According to r2SCAN, Zr5Sc4 in #139 has a theoretical band gap of 0.00 eV.

At the HSE06 level, CeNF in #166 shows a theoretical band gap of 2.10 eV.

According to HSE06, Hf2MnTl2Se6 in #12 has a theoretical band gap of 1.52 eV.

According to HSE06, GaIr2LaGe in #129 has a theoretical band gap of 0.00 eV.

According to HSE06, MnAcBaS4 in #63 has a theoretical band gap of 0.00 eV.

At the HSE06 level, Cu3MoO3F3 in R3 shows a theoretical band gap of 1.89 eV.

According to r2SCAN, BaAgAu2Ga in I-4m2 has a theoretical band gap of 0.00 eV.

According to HSE06, CrH2F2 in C2/m has a theoretical band gap of 4.73 eV.

According to HSE06, CoNa2H5 in #123 has a theoretical band gap of 2.71 eV.

At the HSE06 level, Pd4Ba2Sb3P in #115 shows a theoretical band gap of 0.00 eV.

At the HSE06 level, GaBiBa2O6 in #166 shows a theoretical band gap of 1.99 eV.

According to r2SCAN, BiAcO4 in #88 has a theoretical band gap of 1.61 eV.

According to r2SCAN, Heusler ScPd2Sn in Fm-3m has a theoretical band gap of 0.00 eV. Experiment gives it a band gap of 0 eV (BiF3 type, a metal, no gap).

At the HSE06 level, ZrHf4C5 in #87 shows a theoretical band gap of 0.00 eV.

According to r2SCAN, Ba2B2O5 in P-1 has a theoretical band gap of 4.51 eV.

At the HSE06 level, SnRhV in #216 shows a theoretical band gap of 1.31 eV.

At the r2SCAN level, Y8FeGa2 in C2/m shows a theoretical band gap of 0.00 eV.

According to HSE06, Li2Rb2GeS4 in #15 has a theoretical band gap of 3.83 eV.

According to HSE06, Al2LaSr2O7 in #139 has a theoretical band gap of 0.00 eV.

According to HSE06, Sn2AgNaCl6 in #146 has a theoretical band gap of 4.17 eV.

At the HSE06 level, Ni2CuSbO6 in #146 shows a theoretical band gap of 1.61 eV.

According to HSE06, AlAgKF6 in #5 has a theoretical band gap of 2.57 eV.

At the HSE06 level, AgMg(CO3)2 in P-1 shows a theoretical band gap of 1.99 eV.

According to r2SCAN, TaYB4 in #191 has a theoretical band gap of 0.00 eV.